* SnCsH2Br (space group Cm): DFT (PBEsol) wavenumber of the lowest-lying optical phonon at the Brillouin zone centre (negative if imaginary) 40.80 1/cm, average electronic part of the relative permittivity 4.165, orientationally averaged refractive index in the long-wavelength limit 2.041
* CoCaF6 (space group R-3m), constrained to the BaCoF6 lattice: PET-OMat-S (machine-learned potential) (remark: without LO-TO splitting) highest-frequency Γ mode without LO–TO splitting 541 1/cm
* CdSrBaAs2 (space group Cmc21): DFT (r2SCAN) average electron effective mass 0.15 m₀
* YCaC4 (space group Cmmm): HISS volume per atom 14.5 Å³ per atom
* Ge6SeS5 (space group Cm): rVV10 (remark: doubtful: it relaxed to a cell whose proportions differ from the given one's by over 8%) m_h* (harmonic average over directions) 0.681 m₀, polycrystalline shear modulus in the Voigt-Reuss-Hill approximation 18.60 GPa, E_VRH 46.76 GPa, highest Γ-point phonon frequency of the simulation cell 316.1 1/cm, GeSe–GeS mixing energy (R-3m endmembers as reference) 0.935 meV atom⁻¹, VRH Poisson's ratio 0.257
* Ti4GeSi7 (space group P4mm): HSE12s+SOC volume per atom 14.2 Å³ per atom
* ScY4 (space group I4/m), constrained to the La4Sc lattice: DFT (PBEsol) phonon resistivity ρ_ph perpendicular to c at T = 300 K 66.28 μΩ·cm, c-axis resistivity due to electron-phonon scattering at 300 K 48.56 μΩ·cm, electron-phonon interaction constant lambda 0.537, 300 K electron mean free path 2.322 nm
* Ga4SiGeS2 (space group I-4): GAM Ga2GeS–Ga2SiS mixing energy (I-42d endmembers as reference) 2.910 meV atom⁻¹
* W2IrRu (space group I4/mmm): MACE-MPA-0 (machine-learned potential) incompressibility 313 GPa
* GaIn5P6 (space group P31m): hybrid DFT (HSE06) calculated min. direct gap 1.531 eV
* Sn2CSi5 (space group P-42m): DFT (PBEsol) formation energy from the elements 0.36 eV/atom
* Ag2MgSiSe4 (space group I-42m), uniaxial strain ε = +1.5% along [001]: TM volume per atom 24.8 Å³ per atom
* PtPbAsO6 (space group P312): BLYP electronic DOS in a window of about ±0.2 eV centered on the Fermi energy 0.684 states/eV per atom, polycrystalline shear modulus in the Voigt-Reuss-Hill approximation 43.89 GPa, E_VRH 111.4 GPa, C11 207.6 GPa, C12 95.57 GPa, C13 43.80 GPa
* Sn2La4Ca2CN (space group I4/mmm): HSE12s (remark: doubtful: the cell and its end members may not have kept one structure) CaLa2SnN–CaLa2SnC mixing energy (P4/mmm endmembers as reference) -11.38 meV atom⁻¹
* ZnPt2Au (space group I-4m2), under biaxial strain of -3% in the (001) plane: DFT (r2SCAN) (remark: without LO-TO splitting) highest-frequency Γ mode without LO–TO splitting 176 1/cm
* MnCaBr5Cl (space group P1): r2SCAN+rVV10 a 6.335 angstrom, lattice parameter b 6.708 angstrom, unit-cell edge length c 6.761 angstrom, theoretical density 3.781 g/cm³, average nearest-neighbor distance 2.446 angstrom